DFT results

formula  space group  system  functional  remark  result
Si2CN4  Aea2  Be on C's site  DFT (r2SCAN)  the spin is unsure  number of unpaired electrons (q = +4) 0.0; number of unpaired electrons (q = +3) 1; number of unpaired electrons (q = +2) 0.0; number of unpaired electrons (q = 0) 2; number of unpaired electrons (q = -1) 1; number of unpaired electrons (q = -2) 0.0
beta-Ga₂O₃  -  arsenic substitutional on oxygen (AsO), on the 4i site with 3 Ga neighbours at a mean 1.87 Å  DFT (r2SCAN)  -  number of unpaired electrons (q = +7) 0.0
rhombohedral YOF  -  iron substitutional on yttrium (FeY)  DFT (r2SCAN)  -  number of unpaired electrons (q = -3) 2; local magnetic moment on the Fe atom in charge state +3, within its PAW sphere 1.44 μ_B; local magnetic moment on the Fe atom in charge state +2, within its PAW sphere 2.34 μ_B; local magnetic moment on the Fe atom in charge state +1, within its PAW sphere 3.28 μ_B; local magnetic moment on the Fe atom in charge state 0, within its PAW sphere 4.03 μ_B; local magnetic moment on the Fe atom in charge state -1, within its PAW sphere 3.59 μ_B
Ge4SeS3  P-1  Mo on Ge's site, an ordered alloy, on the 2i site with 3 S neighbours at a mean 2.44 Å  r²SCAN+rVV10  the spin is unsure  number of unpaired electrons (q = +1) 3; number of unpaired electrons (q = 0) 2; number of unpaired electrons (q = -1) 1; number of unpaired electrons (q = -2) 0.0; local magnetic moment on the Mo atom in charge state +1, within its PAW sphere 2.35 μ_B; local magnetic moment on the Mo atom in charge state 0, within its PAW sphere 1.69 μ_B